Calculated properties

Q: What does HSE06+D3(BJ) give for B2S2O9 (C2)?
A: The average volume per atom is 10.7 Å^3/atom.